{"compound": "Mo2Fe3B2", "space_group": "Cmmm", "method": "r²SCAN", "ΔHf [eV/atom]": -0.27}
{"compound": "SnAlZr4N2", "space_group": "P-6m2", "method": "r²SCAN", "ΔHf [eV/atom]": -1.21}
{"compound": "Ir2HfBa3O9", "space_group": "P6_3/mmc", "method": "r²SCAN", "ΔHf [eV/atom]": -2.46}
{"compound": "ZnPdSc2", "space_group": "P4/mmm", "method": "r²SCAN", "ΔHf [eV/atom]": -0.66}
{"compound": "Mn12Zn6MgO24", "space_group": "P1", "method": "r²SCAN+U", "ΔHf [eV/atom]": -1.94}
{"compound": "OsNa3O5", "space_group": "P3_121", "method": "r²SCAN", "ΔHf [eV/atom]": -1.55}
{"compound": "TiCaNaCl6", "space_group": "C2/c", "method": "r²SCAN+U+rVV10", "ΔHf [eV/atom]": -2.21}
{"compound": "Mo3TlCs2F12", "space_group": "C2/m", "method": "r²SCAN+U", "ΔHf [eV/atom]": -2.79}
{"compound": "Np2CaRb3O9", "space_group": "P3m1", "method": "r²SCAN+U", "ΔHf [eV/atom]": -2.69}
{"compound": "TcYCa2O6", "space_group": "P2_1/c", "method": "r²SCAN", "ΔHf [eV/atom]": -2.87}
{"compound": "Sc2MnNi3", "space_group": "P63/mmc", "method": "r²SCAN", "ΔHf [eV/atom]": -0.43}
{"compound": "La10Si3Sb3", "space_group": "P-62m", "method": "r²SCAN", "ΔHf [eV/atom]": -0.90}
{"compound": "HgRb6Se4", "space_group": "P6_3mc", "method": "r²SCAN+rVV10", "ΔHf [eV/atom]": -1.18}
{"compound": "CaLa2AlO", "space_group": "P4/mmm", "method": "r²SCAN", "ΔHf [eV/atom]": -1.44}
{"compound": "Mn2FeSe4", "space_group": "C2/m", "method": "r²SCAN", "ΔHf [eV/atom]": -0.67}
{"compound": "C16H12O5S", "space_group": "P-1", "method": "r²SCAN+rVV10", "ΔHf [eV/atom]": -0.21}
{"compound": "UY2Rb3Te6", "space_group": "C2/m", "method": "r²SCAN+rVV10", "ΔHf [eV/atom]": -1.52}
{"compound": "CaAgMgF6", "space_group": "P42nm", "method": "r²SCAN", "ΔHf [eV/atom]": -3.06}
{"compound": "Cu2LaRbF8", "space_group": "I422", "method": "r²SCAN+U", "ΔHf [eV/atom]": -2.93}
{"compound": "Rb3Sn4Cl12", "space_group": "Im-3", "method": "r²SCAN+rVV10", "ΔHf [eV/atom]": -1.54}
{"compound": "Ti3Ga5", "space_group": "Pmmm", "method": "r²SCAN", "ΔHf [eV/atom]": -0.48}
{"compound": "Ga2Cu4Ca3", "space_group": "C2/m", "method": "r²SCAN", "ΔHf [eV/atom]": -0.24}
{"compound": "Co4ZrMg", "space_group": "F-43m", "method": "r²SCAN", "ΔHf [eV/atom]": -0.15}
{"compound": "C26H30O19", "space_group": "C2", "method": "r²SCAN+rVV10", "ΔHf [eV/atom]": -0.54}
{"compound": "Fe4TmBaO7", "space_group": "P2_1", "method": "r²SCAN+U", "ΔHf [eV/atom]": -2.26}
{"compound": "InPd4Y2Si3", "space_group": "P-4m2", "method": "r²SCAN", "ΔHf [eV/atom]": -0.86}
{"compound": "C2H5N9O", "space_group": "P2_1/c", "method": "r²SCAN+rVV10", "ΔHf [eV/atom]": -0.06}
{"compound": "PtTi5", "space_group": "Cmmm", "method": "r²SCAN", "ΔHf [eV/atom]": -0.38}
{"compound": "Fe7Nb2Ta4", "space_group": "R-3m", "method": "r²SCAN", "ΔHf [eV/atom]": -0.07}
{"compound": "YNiAl11", "space_group": "C2/m", "method": "r²SCAN", "ΔHf [eV/atom]": -0.20}
{"compound": "Pd2CuZn8", "space_group": "P-1", "method": "r²SCAN", "ΔHf [eV/atom]": -0.27}
{"compound": "UCe3Li3Se8", "space_group": "R-3m", "method": "r²SCAN+rVV10", "ΔHf [eV/atom]": -1.81}